PET-MAD-S 1.6 (machine-learned potential) run on (010) ordered Mg0.25Cd0.5Hg0.25Se surface (Cm, no. 8), film thickness 6.4 Å finished: specific surface energy = 0.4 J/m2
LDA run on MoRu (P-6m2), (11-20) surface, 8.2 Å film (remark: doubtful: it includes the strain energy of another functional's geometry) finished: specific surface energy = 3.1 J/m2